amorphous InGaZnO4 quenched at 3 K/ps, O atom (bonded to 3 In and 1 Ga; 3.07 Å from the defect) at an O vacancy holding one H (charge +1; as H on metal; the missing O was bonded to 2 In and 1 Zn; nearest metals Zn at 2.1 Å, In at 2.1 Å, In at 2.1 Å, Ga at 3.0 Å and Zn at 3.5 Å); r2SCAN (remark: not checked against measurements; a learned potential made the glass; without the cell's charged background, about 0.2 eV higher per unit of positive charge; with the core hole its sign may differ); initial-state ΔBE(O 1s) vs. the O mean in the defect-free film 0.35 eV; initial-state chemical shift of the O 1s XPS binding energy from the same atom's defect-free value 0.11 eV
α-quartz SiO2 (space group #154), Se_O, chemical potentials referenced to the elemental phases; rev-vdW-DF2 with HSE06 band edges (remark: not converged with the cell's size; not checked against measurements); midgap formation energy 4.93 eV; most stable charge state with the Fermi level at midgap 0.00 e
gas-phase reaction AlHBr2 → AlBr + HBr; RPBE//PBE0-D3(BJ) (remark: the same calculation in ωB97M-V missed its lab check on main-group barriers); activation enthalpy at 298 K (one step) 221.7 kJ mol⁻¹
3C-SiC (space group #216), Co_Si; HSE06 (remark: this method missed its lab check on levels); PL FWHM (300 K, electron capture, initial charge +1) 0.46 eV
gas-phase reaction Pt(CH2CHCH2)2 → PtH(CH2CHCH2) + CH2CCH2; RPBE//PBE0-D3(BJ) (remark: the same calculation in ωB97M-V missed its lab check on main-group barriers; the saddle lies below the separated products; a bond opens before this saddle, over an unknown barrier); activation enthalpy at 298 K (one step) 116.0 kJ mol⁻¹
*MoO2I → *MoOI + *O over Mo(321); harmonic transition-state theory on optB88-vdW//rev-vdW-DF2 (remark: the same calculation in rev-vdW-DF2 missed its lab check on barriers); log10 of the forward rate constant in s⁻¹ at 200 °C 11.3; log10 of the forward rate constant in s⁻¹ at 300 °C 11.6; log10 of the forward rate constant in s⁻¹ at 400 °C 11.8; log10(k_rev/s⁻¹) at 300 °C, per site at unit coverages 4.6
the reaction Cu(acac)2* + O* → Cu(CH3C(O)CHC(CH2)O)(acac)* + OH* on Cu(111), acac: acetylacetonate; rev-vdW-DF2 (remark: the barrier may be too low, as DFT didn't follow the whole path); carbon-hydrogen distance in the activated complex (bond being broken) 1.43 Å; forming H-O bond distance at the TS 1.19 Å; magnitude of the imaginary vibrational wavenumber at the saddle point, slab kept rigid 1083 cm-1; net adsorbate charge at the transition state from Bader analysis -1.65 e; ΔZPE‡ (forward) -0.13 eV
wurtzite GaN with Ca on 16.7% of the cation sites and Hf on 16.7% of the cation sites, (0001) film at 0% biaxial strain, one quasi-random Ga32Ca8Hf8N48 cell, single domain; r2SCAN+rVV10 (remark: this method missed its lab check); effective d33 of a film clamped by its substrate, along the film normal 6.39 pm/V
CuI(110), reaction Cu* + pyridine(g) → Cu(py)* (py = pyridine) at a top Cu atom (originally bonded to 3 I), 1.52 nm² cell; ωB97M-V//r2SCAN+rVV10 (remark: not checked against measurements; includes a rearrangement of the surface); ΔE of ligand uptake -0.93 eV
substitutional Zn at a lattice site 0.8 Å below the stepped Ru(10-15) surface; rev-vdW-DF2 (remark: this method missed its lab check on pure metals); ΔE_sub (Zn from Zn(s), Ru to Ru(s)) -0.65 eV; segregation energy ΔE_seg referenced to a like site 3.9 Å beneath the surface (negative values favour this site) -1.08 eV
bare TiN(100), reaction WF6 → WF5* + F*, 1.16 nm² cell, gas at 10 Pa; transition-state theory on r2SCAN+rVV10 (remark: this method missed its lab check on sticking probabilities; the path was followed in a higher electronic state); Ea(from adsorbed state, 250 °C) in the Arrhenius rate law 0.53 eV; lg(A/s⁻¹) for the forward reaction of the adsorbed reactant, T = 250 °C 13.1; common logarithm of the forward reaction rate coefficient (per second, from the adsorbed state) at 250 °C 8.0; log10 of the reverse rate constant in s⁻¹ at 250 °C -5.9; log10 of the reactive sticking probability at 250 °C 0.0
the aqueous oxidation of the Si-Si bond of SiH2(OH)-SiF3 (a cluster model of silicon) by HO2⁻, 3 further explicit waters, etchant at 1 mol/L, multistep oxidation; LC-ωPBE-D3(BJ)/SMD//B3LYP-D4 (remark: this method missed its lab check); ΔG‡ at 25 °C (maximum rise in G from the reactants or any prior minimum) 55.2 kJ mol⁻¹; common logarithm of the transition-state theory (TST) rate per bond per second in 1 molar etchant at 25 °C 3.1